compound & space group & theory & result \\
\hline
Zn4RhSr & No. 51 & DFT (r2SCAN) & mean Bader effective charge QB of Sr 1.33 e; mean Bader effective charge QB of Rh -1.01 e; mean Bader effective charge QB of Zn -0.08 e \\
WCa2N3 & No. 2 & DFT (r2SCAN) & mean Bader effective charge QB of Ca 1.50 e; mean Bader effective charge QB of W 1.91 e; mean Bader effective charge QB of N -1.64 e \\
Al2Mg5 & No. 12 & DFT (r2SCAN) & mean Bader effective charge QB of Mg 1.23 e; mean Bader effective charge QB of Al -3.08 e \\
Sr4SbAsN & No. 63 & r2SCAN+rVV10 & mean Bader effective charge QB of Sr 1.39 e; mean Bader effective charge QB of Sb -1.91 e; mean Bader effective charge QB of As -1.94 e; mean Bader effective charge QB of N -1.72 e \\
Zr2Bi & I4/mmm & DFT (r2SCAN) & mean Bader effective charge QB of Zr 0.85 e; mean Bader effective charge QB of Bi -1.71 e \\
Ga12TiSc3 & No. 123 & DFT (r2SCAN) & mean Bader effective charge QB of Sc 1.39 e; mean Bader effective charge QB of Ti 1.19 e; mean Bader effective charge QB of Ga -0.45 e \\
Sc2Zr4Sn3N3 & C2/c & DFT (r2SCAN) & mean Bader effective charge QB of Sc 1.56 e; mean Bader effective charge QB of Zr 1.52 e; mean Bader effective charge QB of Sn -1.07 e; mean Bader effective charge QB of N -1.99 e \\
NpNi2Na2Te4 & No. 12 & r2SCAN+rVV10 & mean Bader effective charge QB of Na 0.86 e; mean Bader effective charge QB of Ni 0.15 e; mean Bader effective charge QB of Np 1.58 e; mean Bader effective charge QB of Te -0.90 e \\
Ga2Zn5Mg & No. 71 & DFT (r2SCAN) & mean Bader effective charge QB of Mg 1.54 e; mean Bader effective charge QB of Zn -0.06 e; mean Bader effective charge QB of Ga -0.61 e \\
IrCsHF6 & No. 1 & DFT (r2SCAN) & mean Bader effective charge QB of Cs 0.96 e; mean Bader effective charge QB of Ir 2.14 e; mean Bader effective charge QB of H 0.75 e; mean Bader effective charge QB of F -0.64 e \\
Sc8SiAs3Te4 & No. 166 & DFT (r2SCAN) & mean Bader effective charge QB of Sc 1.61 e; mean Bader effective charge QB of Si -2.03 e; mean Bader effective charge QB of As -1.85 e; mean Bader effective charge QB of Te -1.32 e \\
AuCsS2 & No. 127 & r2SCAN+rVV10 & mean Bader effective charge QB of Cs 0.80 e; mean Bader effective charge QB of Au 0.35 e; mean Bader effective charge QB of S -0.58 e \\
Rh2Y3Si4 & No. 12 & DFT (r2SCAN) & mean Bader effective charge QB of Y 1.65 e; mean Bader effective charge QB of Rh -1.29 e; mean Bader effective charge QB of Si -0.59 e \\
NiTeSe4 & No. 12 & r2SCAN+rVV10 & mean Bader effective charge QB of Ni 0.54 e; mean Bader effective charge QB of Te 0.82 e; mean Bader effective charge QB of Se -0.34 e \\
Rb5HCl4 & No. 71 & r2SCAN+rVV10 & mean Bader effective charge QB of Rb 0.84 e; mean Bader effective charge QB of H -0.78 e; mean Bader effective charge QB of Cl -0.85 e \\
V3Co4B7 & Cmcm & DFT (r2SCAN) & mean Bader effective charge QB of V 1.34 e; mean Bader effective charge QB of Co -0.05 e; mean Bader effective charge QB of B -0.55 e \\
BiTlRb2Br6 & No. 14 & r2SCAN+rVV10 & mean Bader effective charge QB of Rb 0.86 e; mean Bader effective charge QB of Tl 0.68 e; mean Bader effective charge QB of Bi 1.52 e; mean Bader effective charge QB of Br -0.65 e \\
AgSn5Te6 & C2/m & r2SCAN+rVV10 & mean Bader effective charge QB of Ag 0.23 e; mean Bader effective charge QB of Sn 0.69 e; mean Bader effective charge QB of Te -0.61 e \\
SnPd2O6 & No. 12 & r2SCAN+rVV10 & mean Bader effective charge QB of Pd 1.49 e; mean Bader effective charge QB of Sn 2.50 e; mean Bader effective charge QB of O -0.91 e \\
alpha-CuI2O6 & - & DFT (r2SCAN) & mean Bader effective charge QB of Cu 1.31 e; mean Bader effective charge QB of I 2.71 e; mean Bader effective charge QB of O -1.12 e \\
Rh2Ca8Ge & No. 8 & DFT (r2SCAN) & mean Bader effective charge QB of Ca 1.16 e; mean Bader effective charge QB of Rh -3.32 e; mean Bader effective charge QB of Ge -2.61 e \\
GaCuPd2Sc4 & No. 166 & DFT (r2SCAN) & mean Bader effective charge QB of Sc 1.54 e; mean Bader effective charge QB of Pd -1.82 e; mean Bader effective charge QB of Cu -1.28 e; mean Bader effective charge QB of Ga -1.25 e \\
Sc6Mg5Ag & Cmmm & DFT (r2SCAN) & mean Bader effective charge QB of Sc 1.06 e; mean Bader effective charge QB of Ag -2.71 e \\
Rb2PaBr4Cl2 & C2/m & r2SCAN+rVV10 & mean Bader effective charge QB of Rb 0.88 e; mean Bader effective charge QB of Pa 2.37 e; mean Bader effective charge QB of Br -0.68 e; mean Bader effective charge QB of Cl -0.70 e \\